Relaxed structures from a DFT study of the gas-phase addition MoO2Br2 + SiCl(CH3)3 → MoO(Si(CH3)3(O))Br2Cl

They can include metastable forms and fragments. Learned potentials proposed many of the starting structures.

A free molecule (2 Br, 3 C, 1 Cl, 9 H, 1 Mo, 2 O and 1 Si atoms, singlet), relaxed in ωB97X-D3(BJ):
19
pbc="F F F"
Mo 0.24 0.561 2.473
Br -0.295 -1.835 2.729
Br -0.217 2.846 1.659
C -1.654 -0.071 -0.423
H -2.166 -0.284 -1.376
H -1.972 0.93 -0.091
H -1.998 -0.813 0.313
Si 0.186 -0.156 -0.672
C 0.817 1.168 -1.804
H 1.914 1.127 -1.886
H 0.534 2.164 -1.432
H 0.392 1.042 -2.813
C 0.769 -1.859 -1.114
H 0.456 -2.587 -0.35
H 0.342 -2.168 -2.082
H 1.866 -1.891 -1.196
O 0.909 0.179 0.848
Cl -1.641 0.882 3.743
O 1.516 0.767 3.473
